Computed values

thermal ALD of Mo on Mo(110) from MoCl5, then NH3, doses: 10 Pa for 2 s then 100 Pa for 10 s, with 5 s purges by a mean-field microkinetic model on rev-vdW-DF2 (worse than guessing on published processes) (remark: this model missed its lab check; no growth of Mo, with solid MoN favoured; that may be false, as this functional puts deposition too far uphill) => net number of Mo atoms deposited per unit area per cycle at 300 °C 0.00 atoms/nm², net number of Mo atoms deposited per unit area per cycle at 400 °C 0.00 atoms/nm²